Formula, Symmetry, System, Functional, Result
CuIrNb, Pnma, (111) facet, r2SCAN, WF 4.13 eV
VInO3, R3c, -, r²SCAN+U, magnetic moment per atom 0.40 μB per atom
NiB12, R-3m, -, r2SCAN, formation enthalpy 0.10 eV per atom
V3Te2Se, Cmcm, -, r²SCAN+rVV10, "maximum local magnetic moment 2.51 μB; volume magnetization μ0M 0.00 T; lowest energy among non-FM spin configurations, referenced to FM -145 meV per magnetic atom"
Ta3B, P2/m, -, r2SCAN, volume 14.7 Å³ per atom
AlInNi2O5, C2/m, -, r²SCAN+U, formation enthalpy -1.99 eV per atom
Al6Ni, P2/m, no spin, r2SCAN, calculated energy gap 0.00 eV
Ga3Se4, C2/m, -, r²SCAN+rVV10, volume 26.1 Å³ per atom